Formula, Space group, System, Method, Remark, Result
monoclinic Ga2O3, -, "O vacancy defect paired with substitutional Ti on the Ga site, with the Ga site 6-coordinated by O (⟨d⟩ = 2.00 Å) and the O site 3-coordinated by Ga (⟨d⟩ = 1.87 Å), net spin moment 1 μ_B at q = +2, 0 μ_B at q = +1, q = +2 metastable", HSE06, one charge is never the lowest (negative U); the pair isn't bound at some charges; such values missed their lab check, "reorganization energy in charge state +2, from the optimized geometry of charge state +1 1.26 eV; Huang–Rhys factor in charge state +2, starting from the geometry of charge state +1 44; effective vibrational quantum ħΩ at charge +2 along the generalized coordinate Q between charge states +2 and +1 24 meV; reorganization energy in charge state +1, from the optimized geometry of charge state +2 1.40 eV; Huang–Rhys factor in charge state +1, starting from the geometry of charge state +2 41; effective vibrational quantum ħΩ at charge +1 along the generalized coordinate Q between charge states +2 and +1 30 meV"
diamond cubic Si, Fd-3m, "interstitial Si, net spin 1 μB at charge +1 and 0 μB at charge 0, in a metastable form at charge +1", HSE06, one charge is never the lowest (negative U); such values missed their lab check, "reorganization energy in charge state +1, from the optimized geometry of charge state 0 0.31 eV; reorganization energy in charge state 0, from the optimized geometry of charge state +1 0.47 eV"
wurtzite AlN, P6_3mc, "Al vacancy defect paired with substitutional S on the N site, total spin moment of 1 μB in the -1 charge state and 0 μB in the -2 charge state", HISS, such values missed their lab check, "reorganization energy in charge state -1, from the optimized geometry of charge state -2 0.88 eV; Huang–Rhys factor in charge state -1, starting from the geometry of charge state -2 13; effective vibrational quantum ħΩ at charge -1 along the generalized coordinate Q between charge states -1 and -2 59 meV; reorganization energy in charge state -2, from the optimized geometry of charge state -1 0.90 eV; Huang–Rhys factor in charge state -2, starting from the geometry of charge state -1 13; effective vibrational quantum ħΩ at charge -2 along the generalized coordinate Q between charge states -1 and -2 63 meV"
zinc-blende AsGa, -, "Ga-on-As antisite, total spin moment of 0 μB in the 0 charge state and 1 μB in the -1 charge state", r2SCAN, the spin is unsure; such values missed their lab check, "reorganization energy in charge state 0, from the optimized geometry of charge state -1 0.08 eV; Huang–Rhys factor in charge state 0, starting from the geometry of charge state -1 5.4; effective vibrational quantum ħΩ at charge 0 along the generalized coordinate Q between charge states 0 and -1 13 meV; reorganization energy in charge state -1, from the optimized geometry of charge state 0 0.11 eV; Huang–Rhys factor in charge state -1, starting from the geometry of charge state 0 6.6; effective vibrational quantum ħΩ at charge -1 along the generalized coordinate Q between charge states 0 and -1 16 meV"
A-La2O3, -, "substitutional Ti on the La site, total spin moment of 1 μB in the +2 charge state and 0 μB in the +1 charge state", r2SCAN, one charge would lose its carrier to a band; from an extrapolated curve; such values missed their lab check, "reorganization energy in charge state +2, from the optimized geometry of charge state +1 0.70 eV; Huang–Rhys factor in charge state +2, starting from the geometry of charge state +1 28"
wurtzite GaN, P63mc, "Ge on Ga's site next to a vacancy of Ga, net spin 2 μB at charge 0 and 1 μB at charge -1", r2SCAN, such values missed their lab check, "reorganization energy in charge state 0, from the optimized geometry of charge state -1 0.37 eV; Huang–Rhys factor in charge state 0, starting from the geometry of charge state -1 8.4; effective vibrational quantum ħΩ at charge 0 along the generalized coordinate Q between charge states 0 and -1 33 meV; reorganization energy in charge state -1, from the optimized geometry of charge state 0 0.38 eV; Huang–Rhys factor in charge state -1, starting from the geometry of charge state 0 7.8; effective vibrational quantum ħΩ at charge -1 along the generalized coordinate Q between charge states 0 and -1 37 meV"
α-quartz GeO2, P3121, "Al on Ge's site, net spin 1 μB at charge 0 and 0 μB at charge -1", DD-r2SCAN, such values missed their lab check, "reorganization energy in charge state 0, from the optimized geometry of charge state -1 1.29 eV; Huang–Rhys factor in charge state 0, starting from the geometry of charge state -1 33; effective vibrational quantum ħΩ at charge 0 along the generalized coordinate Q between charge states 0 and -1 33 meV; reorganization energy in charge state -1, from the optimized geometry of charge state 0 1.63 eV; Huang–Rhys factor in charge state -1, starting from the geometry of charge state 0 35; effective vibrational quantum ħΩ at charge -1 along the generalized coordinate Q between charge states 0 and -1 42 meV"
alpha-quartz O2Si, -, "K in an interstitial position paired with substitutional C on the O site, total magnetic moment 2 μB for q = +1 and 1 μB for q = 0, metastable configuration at q = +1", r2SCAN, from an extrapolated curve; such values missed their lab check, "reorganization energy in charge state +1, from the optimized geometry of charge state 0 1.69 eV"
tetragonal HfO4Si, I4_1/amd, "substitutional N on the O site, total spin moment of 0 μB in the +1 charge state and 1 μB in the 0 charge state", HSE06, one charge is never the lowest (negative U); the same atoms are lower as another defect; the spin is unsure; a lower electronic state was found; such values missed their lab check, "reorganization energy in charge state +1, from the optimized geometry of charge state 0 2.07 eV; reorganization energy in charge state 0, from the optimized geometry of charge state +1 4.91 eV"
MgO, Fm-3m, "Co on Mg's site, net spin 0 μB at charge +1 and 1 μB at charge 0, in a metastable form at charge 0", r2SCAN, the spin is unsure; a lower electronic state was found; such values missed their lab check, "reorganization energy in charge state +1, from the optimized geometry of charge state 0 1.39 eV; Huang–Rhys factor in charge state +1, starting from the geometry of charge state 0 19; effective vibrational quantum ħΩ at charge +1 along the generalized coordinate Q between charge states +1 and 0 66 meV; reorganization energy in charge state 0, from the optimized geometry of charge state +1 1.53 eV; Huang–Rhys factor in charge state 0, starting from the geometry of charge state +1 21; effective vibrational quantum ħΩ at charge 0 along the generalized coordinate Q between charge states +1 and 0 68 meV"
cubic O3Y2, Ia-3, "substitutional Zn on the Y site, Y site in a shell of 6 O, mean radius 2.28 Å, charge states -1 and -2 with net moments of 0 μB and 1 μB respectively", DD-r2SCAN, it has rearranged away from the named sites; one charge is never the lowest (negative U); from an extrapolated curve; such values missed their lab check, "reorganization energy in charge state -2, from the optimized geometry of charge state -1 1.63 eV"
monoclinic HfO2, P2_1/c, "O vacancy defect paired with substitutional Y on the Hf site, O site in a shell of 3 Hf, mean radius 2.08 Å, charge states 0 and -1 with net moments of 1 μB and 0 μB respectively", HISS, such values missed their lab check, "reorganization energy in charge state 0, from the optimized geometry of charge state -1 1.02 eV; Huang–Rhys factor in charge state 0, starting from the geometry of charge state -1 29; effective vibrational quantum ħΩ at charge 0 along the generalized coordinate Q between charge states 0 and -1 29 meV; reorganization energy in charge state -1, from the optimized geometry of charge state 0 0.97 eV; Huang–Rhys factor in charge state -1, starting from the geometry of charge state 0 28; effective vibrational quantum ħΩ at charge -1 along the generalized coordinate Q between charge states 0 and -1 28 meV"
α-Al2O3, R-3c, "F on O's site next to interstitial H, net spin 1 μB at charge +3 and 0 μB at charge +2, in a metastable form at charge +3", DD-r2SCAN, the pair isn't bound at some charges; such values missed their lab check, "reorganization energy in charge state +3, from the optimized geometry of charge state +2 1.60 eV; Huang–Rhys factor in charge state +3, starting from the geometry of charge state +2 24; effective vibrational quantum ħΩ at charge +3 along the generalized coordinate Q between charge states +3 and +2 60 meV; reorganization energy in charge state +2, from the optimized geometry of charge state +3 1.73 eV; Huang–Rhys factor in charge state +2, starting from the geometry of charge state +3 24; effective vibrational quantum ħΩ at charge +2 along the generalized coordinate Q between charge states +3 and +2 65 meV"
cubic C, Fd-3m, "Se at a substitutional site, total spin moment of 0 μB in the +2 charge state and 1 μB in the +1 charge state", HSE06, such values missed their lab check, "reorganization energy in charge state +2, from the optimized geometry of charge state +1 0.65 eV; Huang–Rhys factor in charge state +2, starting from the geometry of charge state +1 14; effective vibrational quantum ħΩ at charge +2 along the generalized coordinate Q between charge states +2 and +1 48 meV; reorganization energy in charge state +1, from the optimized geometry of charge state +2 0.52 eV; Huang–Rhys factor in charge state +1, starting from the geometry of charge state +2 11; effective vibrational quantum ħΩ at charge +1 along the generalized coordinate Q between charge states +2 and +1 48 meV"
diamond-cubic Ge, -, Pt at a substitutional site, DD-RSH-CAM, "an unsure finite-size correction; unreliable, as a larger cell changes the relaxation energy greatly; this method missed its lab check on levels", reorganisation energy λ for hole capture by a centre of charge -1 0.13 eV
alpha-OSn, P4/nmm, "O vacancy defect, total spin moment of 0 μB in the +2 charge state and 1 μB in the +1 charge state", r2SCAN, one charge is never the lowest (negative U); from an extrapolated curve; such values missed their lab check, "reorganization energy in charge state +1, from the optimized geometry of charge state +2 0.54 eV; Huang–Rhys factor in charge state +1, starting from the geometry of charge state +2 28"